Calculated properties

We ran r²SCAN+rVV10//rev-vdW-DF2 on Ru(C2H5)Cp(CO) adsorbed on Ru(0001) (remark: the same calculation in rev-vdW-DF2 missed its lab check; some starts fell apart, so it may be short-lived) and found that its formation energy (reference phases: Ru(s), CH4(g), H2O(g), H2(g)) is 7.71 eV.
When CH3C(CH3)N adsorbed on Si-terminated NiSi2(111) is calculated with RPBE//rev-vdW-DF2 (remark: the same calculation in rev-vdW-DF2 missed its lab check), the E_f [CH4(g)/NH3(g)/H2(g) reference] is 3.23 eV.
When interstitial O in amorphous InGaZnO4 (cooling rate of 3 × 10¹² K/s) (mean over sites, Fermi level at the conduction band minimum, against ½O2) is calculated with HISS (remark: a learned potential made the glass; not checked against measurements, and a related check on crystals missed), the ΔEf (charge 0) is 0.92 eV and the ΔEf (charge -2) is -1.82 eV.
When Mo(CH3NCH2)(N(CH3)2)3 adsorbed on Mo(111) is calculated with RPBE//rev-vdW-DF2 (remark: the same calculation in rev-vdW-DF2 missed its lab check; some starts fell apart, so it may be short-lived), the formation energy (reference phases: Mo(s), CH4(g), NH3(g), H2(g)) is 10.21 eV.